First-principles data

CaMoB4 (space group P6/mmm) by DFT (PBEsol) => DOS within ~0.2 eV of E<sub>F</sub> 0.211 states/eV per atom, shear modulus (VRH average) 195.7 GPa, aggregate Young's modulus Y (VRH) 444.6 GPa, C<sub>11</sub> 525.0 GPa, C<sub>12</sub> 51.97 GPa, C<sub>13</sub> 81.15 GPa
SnNbS<sub>2</sub>Se<sub>2</sub> (space group P-6m2) by HSE06+D3(BJ) => DOS within ~0.2 eV of E<sub>F</sub> 0.437 states/eV per atom
Nb<sub>3</sub>W<sub>4</sub> (space group I4/mmm) by optB88-vdW => DOS within ~0.2 eV of E<sub>F</sub> 0.504 states/eV per atom
AgRh<sub>3</sub> (space group Cmmm), in the unit cell of Pd<sub>3</sub>Ag by DFT (PBEsol) => calculated E<sub>g</sub> 0.00 eV
Ag<sub>2</sub>SbGaO<sub>4</sub> (space group P-3m1) by DFT (PBEsol) => volume 13.9 Å³ per atom
Mg<sub>2</sub>SiO<sub>4</sub> (space group Cmc2<sub>1</sub>), biaxially strained by -1.2% in the (001) plane by r2SCAN meta-GGA => calculated minimum direct energy gap 5.891 eV [expt.: unstrained Mg2SiO4 (forsterite, Pnma): band gap = 8.7 eV (300 K, normal-incidence specular reflectance)]
MnS2 (space group P-3m1) by PBEsol+SOC => DOS within ~0.2 eV of E<sub>F</sub> 0.358 states/eV per atom, largest local magnetic moment (spin contribution) 2.874 μB, maximum absolute site-resolved orbital moment m<sub>orb</sub> 0.001 μB [expt.: MnS2 (Pa-3): ordered moment = 5 μB (for Mn, 4.2 K)]
Cu3AsTe2Se2 (space group C2), +2% uniaxial strain along [001] by DFT (PBEsol) => min. optical phonon freq. at Γ (imag. as negative) 55.83 1/cm